Calculated properties

disilicon dinitride oxide, Si PKA, sinoite-type, a > b > c, 3 N + 1 O coordinated site, 200 atoms, T = 0 K, PKA direction [0.4 -1 0.14], 32° off the closest bond, passing 0.5 Å from the Si atom 3.0 Å ahead, one run with a 56.3 eV recoil by r2SCAN molecular dynamics -> displacement of the primary knock-on atom from its lattice site at 36.96 fs 2.33 angstrom, displacement of the primary knock-on atom from its lattice site at 55.3 fs 2.62 angstrom, displacement of the primary knock-on atom from its lattice site at 83.28 fs 2.36 angstrom, displacement of the primary knock-on atom from its lattice site at 123.46 fs 1.56 angstrom, displacement of the primary knock-on atom from its lattice site at 184.81 fs 1.53 angstrom, displacement of the primary knock-on atom from its lattice site at 275.46 fs 1.20 angstrom
cubic gallium phosphide (space group No. 216), P PKA, E_PKA = 11.9 eV, single run, coordination 4 Ga, 144-atom box, 0 K, recoil angle ≈3° to [111] and 68° to a PKA-to-neighbor bond vector, impact parameter b = 2.0 Å for Ga 4.0 Å ahead by r2SCAN molecular dynamics -> displacement of the primary knock-on atom from its lattice site at 3.93 fs 0.34 angstrom, displacement of the primary knock-on atom from its lattice site at 5.27 fs 0.45 angstrom, displacement of the primary knock-on atom from its lattice site at 8 fs 0.67 angstrom, displacement of the primary knock-on atom from its lattice site at 12.29 fs 1.01 angstrom, displacement of the primary knock-on atom from its lattice site at 18.35 fs 1.45 angstrom, displacement of the primary knock-on atom from its lattice site at 26.82 fs 2.00 angstrom
aluminum fluoride, Al PKA, α-AlF3, 6 F neighbours, 176-atom supercell at 0 K, PKA direction ≈3° from [11-20], 38° from the closest bond direction, impact parameter 0.2 Å with the Al atom 4.8 Å ahead, single trajectory at E_PKA = 61.6 eV by r2SCAN molecular dynamics -> displacement of the primary knock-on atom from its lattice site at 406.91 fs 2.67 angstrom, displacement of the primary knock-on atom from its lattice site at 607.14 fs 2.78 angstrom